In2Al3P4As(11-20) surface (#160), 8.0 Å thick / r2SCAN / computed min. direct gap 1.902 eV